DFT results

According to HSE06 on r2SCAN+rVV10 geometries, wurtzite ZnO doped with Ga (8.33% of cation sites), charge-compensated by cation vacancies (4.17% of cation sites) (stress-free, one quasi-random Zn42Ga4O48 cell, uniform polarization reversal through the layered hexagonal structure) has a calculated band gap (at the transition state) of 2.65 eV.